First-principles data

La8AgIn2 (Immm)
functional: DFT (r2SCAN)
CIELAB lightness L*: 83
CIELAB a*: 0.00
CIELAB yellow-blue coordinate b*: 2
C*_ab: 2

Ba2InGa4Ge3 (P-4m2)
functional: DFT (r2SCAN)
CIELAB lightness L*: 81
CIELAB a*: -1
CIELAB yellow-blue coordinate b*: -2
C*_ab: 3

Pd7SnBi2P2 (I4/mmm)
functional: DFT (r2SCAN)
CIELAB lightness L*: 86
CIELAB a*: 0.00
CIELAB yellow-blue coordinate b*: 4
C*_ab: 4

HfTi6Mn2 (C2/m)
functional: DFT (r2SCAN)
CIELAB lightness L*: 80
CIELAB a*: 1
CIELAB yellow-blue coordinate b*: -3
C*_ab: 3

ScRuGe (Pnma)
functional: DFT (r2SCAN)
CIELAB lightness L*: 76
CIELAB a*: -1
CIELAB yellow-blue coordinate b*: 3
C*_ab: 3

LaMg4Ge2 (P42/mnm)
functional: DFT (r2SCAN)
CIELAB lightness L*: 80
CIELAB a*: 1
CIELAB yellow-blue coordinate b*: 3
C*_ab: 3

Rh6Ga5Al (Immm)
functional: DFT (r2SCAN)
CIELAB lightness L*: 72
CIELAB a*: -2
CIELAB yellow-blue coordinate b*: -3
C*_ab: 4

PdAgAu6 (Amm2)
functional: DFT (r2SCAN)
CIELAB lightness L*: 80
CIELAB a*: 4
CIELAB yellow-blue coordinate b*: 6
C*_ab: 7

Ca2LaAlO (P4/mmm)
functional: DFT (r2SCAN)
CIELAB lightness L*: 74
CIELAB a*: -2
CIELAB yellow-blue coordinate b*: 1
C*_ab: 3

Ca2Cu3Si (P63/mmc)
functional: DFT (r2SCAN)
CIELAB lightness L*: 76
CIELAB a*: -1
CIELAB yellow-blue coordinate b*: -6
C*_ab: 6

La2Pd6B (R-3m)
functional: DFT (r2SCAN)
CIELAB lightness L*: 76
CIELAB a*: 1
CIELAB yellow-blue coordinate b*: 8
C*_ab: 8

La8RhCu2 (C2/m)
functional: DFT (r2SCAN)
CIELAB lightness L*: 84
CIELAB a*: -1
CIELAB yellow-blue coordinate b*: 6
C*_ab: 6

Ta2AuZn (Cmm2)
functional: DFT (r2SCAN)
CIELAB lightness L*: 80
CIELAB a*: 1
CIELAB yellow-blue coordinate b*: 4
C*_ab: 5

SrPdGa (Pbcm)
functional: DFT (r2SCAN)
CIELAB lightness L*: 83
CIELAB a*: -2
CIELAB yellow-blue coordinate b*: 5
C*_ab: 5

Ta2NbMn (P4/mmm)
functional: DFT (r2SCAN)
CIELAB lightness L*: 79
CIELAB a*: 0.00
CIELAB yellow-blue coordinate b*: 0.00
C*_ab: 0.00

Ba2RhGa2 (C2/m)
functional: DFT (r2SCAN)
CIELAB lightness L*: 77
CIELAB a*: 2
CIELAB yellow-blue coordinate b*: 2
C*_ab: 3

Ag3Sb (Pmmn)
functional: DFT (r2SCAN)
CIELAB lightness L*: 82
CIELAB a*: -2
CIELAB yellow-blue coordinate b*: 0.00
C*_ab: 2

HfNi9Ge2 (P4/mmm)
functional: DFT (r2SCAN)
CIELAB lightness L*: 82
CIELAB a*: 1
CIELAB yellow-blue coordinate b*: 8
C*_ab: 8

Ca3Pd2Si4 (C2/m)
functional: DFT (r2SCAN)
CIELAB lightness L*: 72
CIELAB a*: 2
CIELAB yellow-blue coordinate b*: -2
C*_ab: 3

Zr3Pt12Ga (P4/mmm)
functional: DFT (r2SCAN)
CIELAB lightness L*: 80
CIELAB a*: 3
CIELAB yellow-blue coordinate b*: -2
C*_ab: 4

Sc4AuGeC2 (P-6m2)
functional: DFT (r2SCAN)
CIELAB lightness L*: 79
CIELAB a*: -3
CIELAB yellow-blue coordinate b*: 5
C*_ab: 6

Ca3Mg2In4 (C2/m)
functional: DFT (r2SCAN)
CIELAB lightness L*: 83
CIELAB a*: 2
CIELAB yellow-blue coordinate b*: 3
C*_ab: 3

YB2C2 (P4/mbm)
functional: DFT (r2SCAN)
CIELAB lightness L*: 57
CIELAB a*: 16
CIELAB yellow-blue coordinate b*: 8
C*_ab: 18

MgAgAuGa (F-43m)
functional: DFT (r2SCAN)
CIELAB lightness L*: 84
CIELAB a*: 0.00
CIELAB yellow-blue coordinate b*: -4
C*_ab: 4

Nb4AuInC2 (P-6m2)
functional: DFT (r2SCAN)
CIELAB lightness L*: 76
CIELAB a*: 4
CIELAB yellow-blue coordinate b*: -2
C*_ab: 4

HfTiPd (P4/nmm)
functional: DFT (r2SCAN)
CIELAB lightness L*: 81
CIELAB a*: 4
CIELAB yellow-blue coordinate b*: 7
C*_ab: 8

ScTi4Pt5 (P4/mmm)
functional: DFT (r2SCAN)
CIELAB lightness L*: 79
CIELAB a*: 1
CIELAB yellow-blue coordinate b*: 8
C*_ab: 8

CuAuTe2Se2 (P2/c)
functional: DFT (r2SCAN)
CIELAB lightness L*: 76
CIELAB a*: 0.00
CIELAB yellow-blue coordinate b*: 5
C*_ab: 5

Ta3VMo4 (P4/mmm)
functional: DFT (r2SCAN)
CIELAB lightness L*: 78
CIELAB a*: 1
CIELAB yellow-blue coordinate b*: -1
C*_ab: 1

CrNiPt2 (I4/mmm)
functional: DFT (r2SCAN)
CIELAB lightness L*: 81
CIELAB a*: 3
CIELAB yellow-blue coordinate b*: 0.00
C*_ab: 3

La2Cu2AsO2Se (P4mm)
functional: DFT (r2SCAN)
CIELAB lightness L*: 54
CIELAB a*: -4
CIELAB yellow-blue coordinate b*: -5
C*_ab: 6

Mg14HfBi (P-6m2)
functional: DFT (r2SCAN)
CIELAB lightness L*: 89
CIELAB a*: 0.00
CIELAB yellow-blue coordinate b*: -2
C*_ab: 2